First-principles data

Hf3In5 [Pmmm] by SevenNet-l3i5 (machine-learned potential) => atomic volume 22.2 Å³/atom
FeCoSn4 [I422] by r2SCAN (remark: doubtful) => atomic volume 19.0 Å³/atom
CsY2F7 [Cmmm] by r2SCAN => atomic volume 17.7 Å³/atom
ZrCoSi3 [Cmmm] by HSE06 => atomic volume 14.7 Å³/atom